Calculated properties

Fe1 O4 P1 (space group Cmcm, #63); r2SCAN+U; theoretical density: 3.85 g/cm3; energy relative to competing phases: -21 meV per atom [measured: density 3.84 g/cm³ (ε, metastable high-pressure polymorph)]
Mo4 Si1 (space group R-3m, #166); r²SCAN; theoretical density: 9.21 g/cm3; energy relative to competing phases: 113 meV per atom; atomization energy per atom: 5.59 eV per atom; density of states at the Fermi level: 0.49 per eV per atom
Mo2 O3 (space group R-3c, #167); r²SCAN; theoretical density: 7.62 g/cm3; atomization energy per atom: 5.83 eV per atom; density of states at the Fermi level: 0.125 per eV per atom
Cr2 Ni2 Se5 (space group P21/m, #11); r2SCAN+rVV10; theoretical density: 6.23 g/cm3; energy relative to competing phases: 33 meV per atom; atomization energy per atom: 4.02 eV per atom; density of states at the Fermi level: 0.35 per eV per atom
Co1 Nb1 O6 Sn1 (space group P321, #150); r2SCAN+U+rVV10; theoretical density: 6.40 g/cm3
La2 O6 Ru1 Y1 (space group P21/c, #14); r²SCAN; theoretical density: 6.77 g/cm3; energy relative to competing phases: 84 meV per atom; atomization energy per atom: 6.57 eV per atom
C2 Sr1 (space group Cmcm, #63); r²SCAN; theoretical density: 3.71 g/cm3; atomization energy per atom: 5.66 eV per atom [measured: C2 Sr1 (I4/mmm): density 3.19 g/cm³ (pycnometry)]
BaLaTaO5 (space group P212121), no spin; r²SCAN; theoretical density: 7.31 g/cm3; atomization energy per atom: 6.92 eV per atom